DFT results

Within r2SCAN+D3(BJ), a 2D form of GaTe is found to have a VBM depth below vacuum of 5.52 eV.